formula & symmetry & system & theory & result \\
\hline
Heusler MnNi2Sb & Fm-3m & (110) surface, 4.2 Å film & WC & electronic density of states near the Fermi level (within about 0.2 eV) 0.770 states/eV per atom; spin polarization near E_F -18.36 %; maximum spin magnetic moment on a single atom 3.710 μB \\
HfZrTi2Si3Ge & No. 6 & - & WC & ΔE_f -0.8 eV per atom \\
Rh4SbAs & R-3m & - & PET-OMAD-S (machine-learned potential) & bulk elastic modulus 187 GPa \\
Ti5Te4 & I4/m & neutral Ti vacancy (12-fold site), 27-atom cell & PBE & electronic density of states near the Fermi level (within about 0.4 eV) 0.900 states/eV per atom \\
platinum nickel sulfide (PtNiS2) & No. 160 & 2D slab, 2-layer stack & rev-vdW-DF2 & cleavage energy 0.6 J/m2 \\
Cd6Zn4S6Te3Se & No. 1 & - & PET-OMAD-S (machine-learned potential) & bulk elastic modulus 56 GPa \\
yttrium(III) selenide & No. 166 & 2D slab, 2-layer stack & r²SCAN & ionisation energy 6.9 eV \\
ordered In0.5Ga0.5As & No. 156 & - & SCAN & average volume per atom 25 A^3/atom \\